Calculations on a polar Pca2_1 Hf0.5Zr0.5O2(001) slab between the (110) faces of two tungsten electrodes shorted together (8 cation planes thick, ordered alloy, bcc W strained to fit the film, abrupt single-domain model, polarization counted from cubic fluorite, with 1/6 O removed for each outermost cation at its top interface, polarized away from the top interface) with PBEsol with a finer k-mesh on r²SCAN+rVV10 geometries (remark: the same calculation in HSE06 missed its lab check) yield an electron barrier (interface that the polarization points away from) of 1.34 eV, an electron barrier (interface that the polarization points toward) of 1.63 eV, a hole barrier (interface that the polarization points away from) of 2.71 eV and a hole barrier (interface that the polarization points toward) of 2.42 eV.
With PBEsol on r²SCAN+rVV10 geometries, we obtain for a shorted capacitor of polar (Pca21) Hf0.5Zr0.5O2 (111) between Mo(111) electrodes (6 cation planes thick, ordered alloy, bcc Mo strained to fit the film, abrupt single-domain model, polarization counted from cubic fluorite) (remark: the same calculation in HSE06 missed its lab check; the electrode is strained by up to 7.2%) an electron barrier (interface that the polarization points away from) of 0.74 eV, an electron barrier (interface that the polarization points toward) of 0.99 eV, a hole barrier (interface that the polarization points away from) of 3.30 eV and a hole barrier (interface that the polarization points toward) of 3.05 eV.